| formula | space group | case | theory | D(E) averaged from about 0.2 eV below to about 0.2 eV above E_F [states/eV per atom] |
|---|---|---|---|---|
| W3Ge2Si4(001) surface | C2/m | film thickness 13.5 Å | rSCAN | 0.416 |